DFT results

formula	symmetry	functional	result
Ga5AlN4Sb2	Pmm2	DFT (r2SCAN)	atomic volume 15.5 Å^3/atom
MgGaBi	F-43m	DFT-LDA	lowest optical-branch frequency at the BZ center (negative for an imaginary mode) 64.64 cm^-1
Sr2TlInCl2Br4	Pm	DFT (PBEsol)	static dielectric constant ε_0 10.3
ZnSnPAs	I212121	DFT (r2SCAN)	effective mass of electrons 0.06 m_e